First-principles data

α-cristobalite SiO2(101) slab bearing 4.9 single silanols (≡Si-OH) per square nanometer of surface, band of the O-H stretch of weakly hydrogen-bonded OH bonded to Ga and Si (one mode per cell) at the reacting site after the step O-SiMe3* + GaMe3 → O-GaMe2* + SiMe4 (earlier: SiMe3(NMe2) binds at O-H and loses NMe2 as HNMe2), supercell cross-section 1.6 nm² by DFT-PBEsol (remark: the product may have lower forms) -> avg. bond length (stretching bonds) 0.991 Å